Crystal & Space group & Case & Functional & Calculated band gap [eV] & observed \\
\hline
CsSrInI$_{6}$ & P312, trigonal & - & HSE06 hybrid DFT & 2.8 & - \\
Cs$_{2}$Y$_{2}$S$_{3}$Te & P3m1, trigonal & -1.5% biaxial strain in the (0001) plane & TASK & 1.9 & - \\
LiHgBiF6 & P3 & - & vdW-DF3-opt1 & 3.0 & - \\
TiPtS2Se2 & P3m1 & -3% uniaxial strain along [1-100], other dimensions held & DFT-LDA & 0.0 & - \\
cuprite (Cu$_{2}$O) & - & at 8 GPa & DFT (PBEsol) & 0.7 & Cu2O (cuprite, Pn-3m) at ambient pressure: band gap 2.06 eV \\
RbGaH & R$\bar{3}$m, rhombohedral & - & HSE06 hybrid DFT & 0.0 & - \\
CdAgCu & I4mm, tetragonal & - & HISS+SOC & 0.0 & - \\
Nb$_{4}$InC$_{2}$P & P$\bar{6}$m2, hexagonal & - & HISS & 0.0 & - \\
Ta2CrMn2Co & C2/m & - & BLYP & 0.0 & - \\
Ga$_{2}$SSe$_{2}$ & Imm2, orthorhombic & -1% biaxial strain in the (001) plane & DFT (PBEsol) & 1.2 & - \\
Na$_{2}$Li$_{2}$SnO$_{4}$ & C2/m, monoclinic & - & DFT (PBEsol) & 2.2 & - \\
CuAsN$_{2}$ & I$\bar{4}$2d, tetragonal & on the lattice of CuPN2 & WC & 0.9 & - \\